First-principles data

Formula & Symmetry & Case & Functional & Remark & Result \\
\hline
Bi2Te3 & R3m & holes & HSE06 with spin–orbit coupling & - & maximum PF/τ at 300 K with a Seebeck coefficient of at least 100 μV/K in magnitude 10 ×10¹⁰ W/(m K² s) \\
Sc2Pr2BaO7 & P4_2/mnm & - & r2SCAN & without LO-TO splitting & ω_max(Γ) 710 cm-1 \\
Al2Ga2GeO8 & C2/m & - & r2SCAN & - & averaged Ga self-IFC 402 N/m; averaged Al self-IFC 309 N/m; averaged Ge self-IFC 438 N/m; averaged O self-IFC 293 N/m \\
BiSb3Te3S3 & Cm & conduction-band electrons & HSE06 with spin–orbit coupling & - & S at carrier concentration 1e+18 cm⁻³ and T = 600 K -282 μV/K; S at carrier concentration 1e+19 cm⁻³ and T = 600 K -195 μV/K; S at carrier concentration 1e+20 cm⁻³ and T = 600 K -89 μV/K \\
YB6 & Pm-3m & - & r2SCAN & - & theoretical Eg 0.00 eV \\
SnZnSr2O5 & Cmc2_1 & - & r2SCAN & - & na 2.007; refractive index nb (E ∥ b) 1.989; refractive index for light polarized along the c axis 1.904 \\
SnBeAg2Se4 & I-4 & - & r2SCAN+rVV10 & - & max. phonon frequency 488 cm-1; ωLO,max at Γ 484 cm-1; first moment of the normalized phonon density of states 167 cm-1; Debye temperature from the mean phonon frequency 320 K; maximum phonon gap 184 cm-1; ZPVE 31.0 meV/atom \\
MgZnSe2 & Pna21 & holes & r2SCAN with spin–orbit coupling & - & S at carrier concentration 1e+18 cm⁻³ and T = 900 K 701 μV/K; S at carrier concentration 1e+19 cm⁻³ and T = 900 K 503 μV/K; S at carrier concentration 1e+20 cm⁻³ and T = 900 K 308 μV/K; S at carrier concentration 1e+21 cm⁻³ and T = 900 K 134 μV/K \\
HgNdCsSe3 & Cmcm & - & r2SCAN and r2SCAN+rVV10 & - & low-frequency dielectric constant 13.0 \\
Ti6Ge5 & Ibam & for T = 300 K & r2SCAN & - & median free path of the heat carriers 35 nm; median speed of heat-carrying phonons 3.4 km s⁻¹; median lifetime of the phonons responsible for heat conduction 11 ps \\
PrOBr & P4/nmm & - & r2SCAN+rVV10 & - & single-axis rms displacement u_rms (Pr, 0 K) 0.033 angstrom; single-axis rms displacement u_rms (O, 0 K) 0.054 angstrom; single-axis rms displacement u_rms (Br, 0 K) 0.046 angstrom \\
GeSb2Se4 & R-3m & conduction-band electrons & HSE06 with spin–orbit coupling & - & S at carrier concentration 1e+18 cm⁻³ and T = 300 K -266 μV/K; S at carrier concentration 1e+19 cm⁻³ and T = 300 K -114 μV/K; S at carrier concentration 1e+20 cm⁻³ and T = 300 K -49 μV/K \\